Calculated properties

GGA-PBEsol gives Mo substituting for V in Ti4VN4 (space group I4/m) (1 in 4) a substitution energy of 0.73 eV.